Simulation summary

cubic HfAg2SeO6 (Fm-3m) (on the lattice of Ag2HfTeO6) was studied in PBEsol, where its calculated smallest direct gap equals 0.576 eV. chalcopyrite silver gallium telluride was studied in PBEsol, where its calculated smallest direct gap equals 0.278 eV. In experiments on AgGaTe2 (I-42d), the band gap is 1.32 eV (chalcopyrite, direct).